First-principles data

According to HSE06 hybrid DFT, CuNd2KS4 in Cmcm has a theoretical density of 4.34 g cm⁻³ and an energy relative to competing phases of -13 meV/atom. According to r2SCAN meta-GGA, Hf5Te4 in I4/m has an atomic volume of 24.2 Å³ per atom.